Q: What does r2SCAN give for LaMgIrGe2 in I-4m2, tetragonal?
A: The CIELAB lightness L* is 74, the redness (a*) is 0.00, the colour coordinate b* is 1 and the chroma in the CIE L*a*b* colour space is 1.